CaBi (P6₃/mmc, hexagonal) was studied in PBEsol, where its volume equals 33.7 Å³/atom.